At the r²SCAN molecular dynamics level, the recoil ejection of Al from the surface of bare α-Al2O3(0001) (kick 25° from the outward normal at a random open azimuth to the Al atom, which has 3 Al-O bonds to the surface and is outermost, 1.37 nm² cell at 0 K) (remark: not checked against measurements; it probably comes clear as an ion, and the cost of making it neutral is counted) shows an estimated outward kinetic energy of the ejected Al atom after a recoil of 18.42 eV of 0.30 eV.